Simulation summary

- Sr2RuGaN in No. 123: r2SCAN bare conduction-electron plasma energy E_p 4.56 eV, energy of the lowest plasmon mode 8.38 eV, −Re(ε)/Im(ε) at a wavelength of 633 nm 0.80, total solar absorptance of an opaque surface 33 %, daylight transmittance of a 10 nm film 37 %, width of the hyperbolic region 0.00 eV
- Ca4NH5 in No. 71: r2SCAN EFG tensor eigenvalue V_zz for N 1.75 ×10²¹ V/m², N quadrupolar asymmetry parameter η_Q 0.11, N NQCC (absolute value) 0.867 MHz, max. NQR freq. (N) 0.675 MHz